Compound; Space group; System; Theory; Result
monoclinic TaVO5; P21/c, No. 14; CB electrons; r2SCAN + SOC; "highest power factor over relaxation time (300 K) 5.1 ×10¹⁰ W/(m K² s); highest power factor over relaxation time (600 K) 11 ×10¹⁰ W/(m K² s); highest power factor over relaxation time (900 K) 15 ×10¹⁰ W/(m K² s)"
Cu2GeSe3; Cc; at 300 K; DFT (r2SCAN); "median free path (heat carriers) 160 nm; median speed (heat carriers) 2.2 km/s; median lifetime (heat carriers) 52 ps"
monoclinic Ca2Pd2In; C2/c, No. 15; -; DFT (r2SCAN); "rms displacement along one axis at 0 K (Ca) 0.055 Å; rms displacement along one axis at 0 K (Pd) 0.042 Å; rms displacement along one axis at 0 K (In) 0.040 Å"
orthorhombic BiAlO3; Pmc21, No. 26; -; DFT (r2SCAN); "elastic constant (C11) 284 GPa; elastic constant (C12) 107 GPa; elastic constant (C13) 79.5 GPa; elastic constant (C22) 175 GPa; elastic constant (C23) -20.6 GPa; elastic constant (C33) 153 GPa"